Calculated properties

- Cs2BeSiO4 [F-43m]: HSE06 hybrid DFT calculated band gap 7.16 eV
- Mn1 O2 Rb1 [C2/c]: r2SCAN+U density 3.32 g/cm³
- CsBiO2 [C2/c]: r2SCANh calculated least direct gap 3.39 eV, density 6.37 g/cm³
- LuIr2B2 [P6222]: r2SCAN meta-GGA volume 14.2 Å³/atom
- Ca1 Fe2 O5 [Pmmn]: HSE06 hybrid DFT band gap by HSE06 2.39 eV
- KIrCd3 [Pm-3m]: r2SCAN meta-GGA volume 28.5 Å³/atom
- Bi1 Cl2 F6 K1 [P6₃/mmc]: r2SCAN meta-GGA magnetic moment 0.00 μB/atom
- Cl6 Cs2 Sb1 [Fm3̄m]: DFT (PBE) formation energy -1.43 eV/atom